DFT results

SevenNet-0 (machine-learned potential) gives the neutral selenium vacancy (V_Se) (site 1 of 5) in TaPt2SSe5 (space group Cm, monoclinic) (36-atom cell, chemical potentials of the pure elements) (remark: doubtful: it includes the strain energy of another functional's geometry) a formation energy of 0.45 eV.